Simulation summary

crystal & space group & method & bulk modulus K [GPa] \\
\hline
CaCo2Si2N & I4/mmm & PET-OMat-S (machine-learned potential) & 143 \\